DFT results

In0.1875Ga0.8125As0.3125P0.6875/Al0.625Ga0.375As0.25P0.75 heterostructure, coherently strained to (001)-oriented GaAs | HSE06 + spin-orbit coupling | barrier height for electrons going from In0.1875Ga0.8125As0.3125P0.6875 to Al0.625Ga0.375As0.25P0.75: -0.252 eV | barrier height for holes going from In0.1875Ga0.8125As0.3125P0.6875 to Al0.625Ga0.375As0.25P0.75: 0.325 eV | calculated band gap E_g of In0.1875Ga0.8125As0.3125P0.6875: 1.743 eV | calculated band gap E_g of Al0.625Ga0.375As0.25P0.75: 1.816 eV
GaAs(110) with a SrMg2As2(0001) overlayer | r2SCAN+rVV10 with HSE06 band edges | barrier height for holes going from SrMg2As2 to GaAs: -0.56 eV | barrier height for electrons going from GaAs to SrMg2As2: -0.01 eV
NiSi(011) (MnP structure)–Ir(111) interface | r2SCAN+rVV10 | metal–substrate distance: 1.74 Å
YVO4(110) (zircon structure)–Cr(110) interface | r2SCAN+rVV10 | metal–substrate distance: 1.36 Å